First-principles data

Within r2SCAN+rVV10, polar o-Hf0.5Zr0.5O2 with 6.25% of the cations replaced by Ge (ε_biax = +2%, (001) film, one Hf15Zr15Ge2O64 SQS, monodomain, axes: 1 long, 3 along P (P = 0 in fluorite)) (remark: not checked against measurements) is found to have an elastic constant C11 of 188 GPa, an elastic constant C22 of 356 GPa, an elastic constant C33 of 344 GPa, an elastic constant C23 of 118 GPa, an elastic constant C13 of 50 GPa and an elastic constant C12 of 61 GPa.
the polar Pca2₁ phase of HfO2 with 3.12 cat.% Ba and compensating vacancies on 1.56% of O sites (ε_biax = -1%, (111) film, one Hf31BaO63 SQS, monodomain, axes: 1 long, 3 along P (P = 0 in fluorite)) was studied in r2SCAN+rVV10 (remark: not checked against measurements), where its elastic constant C11 equals 415 GPa, its elastic constant C22 equals 385 GPa, its elastic constant C33 equals 381 GPa, its elastic constant C23 equals 127 GPa, its elastic constant C13 equals 125 GPa and its elastic constant C12 equals 159 GPa.
GaN (wurtzite), Sr content 25% and Hf content 25% of cation sites (σ = 0, monodomain, single SQS configuration, Ga24Sr12Hf12N48) was studied in r²SCAN (remark: not checked against measurements), where its elastic constant C11 equals 188 GPa, its elastic constant C12 equals 114 GPa, its elastic constant C13 equals 92 GPa, its elastic constant C33 equals 161 GPa and its elastic constant C44 equals 56 GPa.
Within r2SCAN+rVV10, wurtzite GaN with 16.7% In on the cation sublattice ((0001) film, +2% epitaxial strain, one Ga40In8N48 SQS supercell, single-domain state) (remark: not checked against measurements) is found to have an elastic constant C11 of 300 GPa, an elastic constant C12 of 105 GPa, an elastic constant C13 of 92 GPa, an elastic constant C33 of 323 GPa and an elastic constant C44 of 89 GPa.
Within LDA, polar o-ZrO2 with 6.25% of the cations replaced by Ge (ε_biax = +2%, (001) film, one Zr30Ge2O64 SQS, monodomain, axes: 1 long, 3 along P (P = 0 in fluorite)) (remark: not checked against measurements) is found to have an elastic constant C11 of 262 GPa, an elastic constant C22 of 355 GPa, an elastic constant C33 of 346 GPa, an elastic constant C23 of 126 GPa, an elastic constant C13 of 93 GPa and an elastic constant C12 of 89 GPa.
Within LDA, AlN (wurtzite), Sr content 25% and Hf content 25% of cation sites (σ = 0, monodomain, single SQS configuration, Al24Sr12Hf12N48) (remark: not checked against measurements) is found to have an elastic constant C11 of 209 GPa, an elastic constant C12 of 116 GPa, an elastic constant C13 of 108 GPa, an elastic constant C33 of 142 GPa and an elastic constant C44 of 64 GPa.
Within r2SCAN+rVV10, wurtzite AlN with 41.7% Sc on the cation sublattice ((0001) film, +3% epitaxial strain, one Al28Sc20N48 SQS supercell, single-domain state) (remark: not checked against measurements) is found to have an elastic constant C11 of 283 GPa, an elastic constant C12 of 151 GPa, an elastic constant C13 of 138 GPa, an elastic constant C33 of 106 GPa and an elastic constant C44 of 133 GPa.
wurtzite GaN with In on 16.7% of the cation sites (stress-free, one quasi-random Ga40In8N48 cell, single domain) was studied in r²SCAN (remark: not checked against measurements), where its elastic constant C11 equals 329 GPa, its elastic constant C12 equals 128 GPa, its elastic constant C13 equals 96 GPa, its elastic constant C33 equals 358 GPa and its elastic constant C44 equals 87 GPa.
AlN (wurtzite), Ca content 25% and Ta content 12.5% of cation sites (σ = 0, monodomain, single SQS configuration, Al30Ca12Ta6N48) was studied in r²SCAN (remark: not checked against measurements), where its elastic constant C11 equals 236 GPa, its elastic constant C12 equals 112 GPa, its elastic constant C13 equals 96 GPa, its elastic constant C33 equals 134 GPa and its elastic constant C44 equals 65 GPa.
Y-doped wurtzite AlN with Y on 16.7% of cation sites, filling adjacent (0001) planes one after another (monodomain state, Al40Y8N48 cell at its equilibrium lattice parameters) was studied in LDA (remark: not checked against measurements), where its elastic constant C11 equals 312 GPa, its elastic constant C12 equals 124 GPa, its elastic constant C13 equals 119 GPa, its elastic constant C33 equals 301 GPa and its elastic constant C44 equals 51 GPa.
wurtzite AlN with Lu on 16.7% of the cation sites ((0001) film at +2% biaxial strain, one quasi-random Al40Lu8N48 cell, single domain) was studied in r2SCAN+rVV10 (remark: not checked against measurements), where its elastic constant C11 equals 310 GPa, its elastic constant C12 equals 122 GPa, its elastic constant C13 equals 117 GPa, its elastic constant C33 equals 249 GPa and its elastic constant C44 equals 114 GPa.
polar orthorhombic (Pca21) ZrO2 with Cr on 12.5% of the cation sites and compensating vacancies on 3.12% of the O sites (stress-free, one quasi-random Zr28Cr4O62 cell, single domain, axis 1 the long one and 3 along the polarization as counted from fluorite) was studied in GGA-PBEsol (remark: not checked against measurements), where its elastic constant C11 equals 330 GPa, its elastic constant C22 equals 352 GPa, its elastic constant C33 equals 357 GPa, its elastic constant C23 equals 131 GPa, its elastic constant C13 equals 114 GPa and its elastic constant C12 equals 142 GPa.
Within GGA-PBEsol, polar orthorhombic (Pca21) HfO2 with La on 6.25% of the cation sites, Al on 6.25% of the cation sites and compensating vacancies on 3.12% of the O sites (stress-free, one quasi-random Hf28La2Al2O62 cell, single domain, axis 1 the long one and 3 along the polarization as counted from fluorite) (remark: not checked against measurements; the polar phase is strongly distorted) is found to have an elastic constant C11 of 298 GPa, an elastic constant C22 of 347 GPa, an elastic constant C33 of 357 GPa, an elastic constant C23 of 123 GPa, an elastic constant C13 of 98 GPa and an elastic constant C12 of 118 GPa.
Within LDA, polar orthorhombic (Pca21) HfO2 with Sc on 6.25% of the cation sites and compensating vacancies on 1.56% of the O sites ((001) film at -3% biaxial strain, one quasi-random Hf30Sc2O63 cell, single domain, axis 1 the long one and 3 along the polarization as counted from fluorite) (remark: not checked against measurements) is found to have an elastic constant C11 of 492 GPa, an elastic constant C22 of 414 GPa, an elastic constant C33 of 456 GPa, an elastic constant C23 of 173 GPa, an elastic constant C13 of 168 GPa and an elastic constant C12 of 238 GPa.
Pca2_1 Hf0.5Zr0.5O2:(Gd,Ge) with 12.5% Gd and 6.25% Ge on the cation sublattice and 3.12% charge-compensating V_O on the O sublattice (unstressed, one Hf13Zr13Gd4Ge2O62 special quasi-random structure, single-domain, long axis labelled 1, positive 3 along the polarization relative to the fluorite parent phase) was studied in GGA-PBEsol (remark: not checked against measurements), where its elastic constant C11 equals 311 GPa, its elastic constant C22 equals 346 GPa, its elastic constant C33 equals 344 GPa, its elastic constant C23 equals 120 GPa, its elastic constant C13 equals 107 GPa and its elastic constant C12 equals 129 GPa.
Within HSE, wurtzite AlN with 25% Cr on the cation sublattice (σ = 0, monodomain, single SQS configuration, Al36Cr12N48) (remark: not checked against measurements) is found to have an elastic constant C11 of 300 GPa, an elastic constant C12 of 208 GPa, an elastic constant C13 of 138 GPa, an elastic constant C33 of 244 GPa and an elastic constant C44 of 108 GPa.
Within r2SCAN+rVV10, the polar Pca2₁ phase of HfO2 with 6.25 cat.% Mg and compensating vacancies on 3.12% of O sites (ε_biax = 0%, (001) film, one Hf30Mg2O62 SQS, monodomain, axes: 1 long, 3 along P (P = 0 in fluorite)) (remark: not checked against measurements) is found to have an elastic constant C11 of 372 GPa, an elastic constant C22 of 394 GPa, an elastic constant C33 of 405 GPa, an elastic constant C23 of 133 GPa, an elastic constant C13 of 113 GPa and an elastic constant C12 of 147 GPa.
wurtzite AlN with Sr on 8.33% of the cation sites and Ge on 8.33% of the cation sites (stress-free, one quasi-random Al40Sr4Ge4N48 cell, single domain) was studied in GGA-PBEsol (remark: not checked against measurements), where its elastic constant C11 equals 310 GPa, its elastic constant C12 equals 122 GPa, its elastic constant C13 equals 104 GPa, its elastic constant C33 equals 307 GPa and its elastic constant C44 equals 89 GPa.
Within r²SCAN, cation-codoped polar orthorhombic ZrO2 containing Gd (3.12% of cation sites) and Ta (3.12% of cation sites) (unstressed, one Zr30GdTaO64 special quasi-random structure, single-domain, long axis labelled 1, positive 3 along the polarization relative to the fluorite parent phase) (remark: not checked against measurements) is found to have an elastic constant C11 of 341 GPa, an elastic constant C22 of 382 GPa, an elastic constant C33 of 373 GPa, an elastic constant C23 of 125 GPa, an elastic constant C13 of 99 GPa and an elastic constant C12 of 131 GPa.
Within HSE, wurtzite Al0.75Sc0.25N with 2.08% B on the cation sublattice (σ = 0, monodomain, single SQS configuration, Al35Sc12BN48) (remark: not checked against measurements) is found to have an elastic constant C11 of 336 GPa, an elastic constant C12 of 151 GPa, an elastic constant C13 of 132 GPa, an elastic constant C33 of 246 GPa and an elastic constant C44 of 110 GPa.
Within r²SCAN, Al0.75Sc0.25N (wurtzite), Zn content 2.08% and Zr content 2.08% of cation sites (σ = 0, monodomain, single SQS configuration, Al34Sc12ZrZnN48) (remark: not checked against measurements) is found to have an elastic constant C11 of 322 GPa, an elastic constant C12 of 144 GPa, an elastic constant C13 of 127 GPa, an elastic constant C33 of 248 GPa and an elastic constant C44 of 102 GPa.
AlN (wurtzite), Mg content 12.5% and Zr content 12.5% of cation sites (σ = 0, monodomain, single SQS configuration, Al36Mg6Zr6N48) was studied in r2SCAN+rVV10 (remark: not checked against measurements), where its elastic constant C11 equals 330 GPa, its elastic constant C12 equals 144 GPa, its elastic constant C13 equals 121 GPa, its elastic constant C33 equals 248 GPa and its elastic constant C44 equals 105 GPa.
the polar Pca2₁ phase of HfO2 with 12.5 cat.% In and compensating vacancies on 3.12% of O sites (unstressed, one Hf28In4O62 special quasi-random structure, single-domain, long axis labelled 1, positive 3 along the polarization relative to the fluorite parent phase) was studied in HSE (remark: not checked against measurements), where its elastic constant C11 equals 328 GPa, its elastic constant C22 equals 387 GPa, its elastic constant C33 equals 382 GPa, its elastic constant C23 equals 129 GPa, its elastic constant C13 equals 95 GPa and its elastic constant C12 equals 131 GPa.
wurtzite AlN with Sc on 33.3% of the cation sites, with the dopants filling adjacent basal planes in turn (stress-free, Al32Sc16N48 cell, single domain) was studied in GGA-PBEsol, where its elastic constant C11 equals 296 GPa, its elastic constant C12 equals 125 GPa, its elastic constant C13 equals 125 GPa, its elastic constant C33 equals 245 GPa and its elastic constant C44 equals 69 GPa.
polar orthorhombic (Pca21) ZrO2 with Zn on 3.12% of the cation sites and Mo on 3.12% of the cation sites (stress-free, one quasi-random Zr30ZnMoO64 cell, single domain, axis 1 the long one and 3 along the polarization as counted from fluorite) was studied in LDA (remark: not checked against measurements), where its elastic constant C11 equals 375 GPa, its elastic constant C22 equals 377 GPa, its elastic constant C33 equals 361 GPa, its elastic constant C23 equals 128 GPa, its elastic constant C13 equals 119 GPa and its elastic constant C12 equals 153 GPa.
Within r²SCAN, wurtzite GaN with Er on 8.33% of the cation sites (stress-free, one quasi-random Ga44Er4N48 cell, single domain) (remark: not checked against measurements) is found to have an elastic constant C11 of 322 GPa, an elastic constant C12 of 132 GPa, an elastic constant C13 of 106 GPa, an elastic constant C33 of 333 GPa and an elastic constant C44 of 88 GPa.
Within r2SCAN+rVV10, the polar Pca2₁ phase of ZrO2 with 3.12 cat.% Ca and compensating vacancies on 1.56% of O sites (ε_biax = +3%, (111) film, one Zr31CaO63 SQS, monodomain, axes: 1 long, 3 along P (P = 0 in fluorite)) (remark: not checked against measurements) is found to have an elastic constant C11 of 236 GPa, an elastic constant C22 of 353 GPa, an elastic constant C33 of 363 GPa, an elastic constant C23 of 109 GPa, an elastic constant C13 of 62 GPa and an elastic constant C12 of 83 GPa.
Within GGA-PBEsol, wurtzite GaN with 8.33% Sb on the cation sublattice (σ = 0, monodomain, single SQS configuration, Ga44Sb4N48) (remark: not checked against measurements; the gap is narrow, which makes responses unsure) is found to have an elastic constant C11 of 285 GPa, an elastic constant C12 of 109 GPa, an elastic constant C13 of 96 GPa, an elastic constant C33 of 331 GPa and an elastic constant C44 of 80 GPa.
polar orthorhombic (Pca21) Hf0.5Zr0.5O2 with Nb on 12.5% of the cation sites and N on 6.25% of the anion sites (stress-free, one quasi-random Hf14Zr14Nb4O60N4 cell, single domain, axis 1 the long one and 3 along the polarization as counted from fluorite) was studied in LDA (remark: not checked against measurements), where its elastic constant C11 equals 418 GPa, its elastic constant C22 equals 411 GPa, its elastic constant C33 equals 402 GPa, its elastic constant C23 equals 143 GPa, its elastic constant C13 equals 133 GPa and its elastic constant C12 equals 167 GPa.
AlN (wurtzite), Ca content 16.7% and Si content 16.7% of cation sites ((0001) film, +2% epitaxial strain, one Al32Ca8Si8N48 SQS supercell, single-domain state) was studied in LDA (remark: not checked against measurements), where its elastic constant C11 equals 281 GPa, its elastic constant C12 equals 111 GPa, its elastic constant C13 equals 105 GPa, its elastic constant C33 equals 255 GPa and its elastic constant C44 equals 97 GPa.
Within r²SCAN, polar orthorhombic (Pca21) Hf0.5Zr0.5O2 ((001) film at -2% biaxial strain, one quasi-random Hf16Zr16O64 cell, single domain, axis 1 the long one and 3 along the polarization as counted from fluorite) (remark: not checked against measurements) is found to have an elastic constant C11 of 455 GPa, an elastic constant C22 of 414 GPa, an elastic constant C33 of 426 GPa, an elastic constant C23 of 152 GPa, an elastic constant C13 of 138 GPa and an elastic constant C12 of 197 GPa.
Within r2SCAN+rVV10, cation-codoped polar orthorhombic ZrO2 containing Y (6.25% of cation sites) and Nb (6.25% of cation sites) (unstressed, one Zr28Y2Nb2O64 special quasi-random structure, single-domain, long axis labelled 1, positive 3 along the polarization relative to the fluorite parent phase) (remark: not checked against measurements) is found to have an elastic constant C11 of 358 GPa, an elastic constant C22 of 378 GPa, an elastic constant C33 of 364 GPa, an elastic constant C23 of 123 GPa, an elastic constant C13 of 105 GPa and an elastic constant C12 of 139 GPa.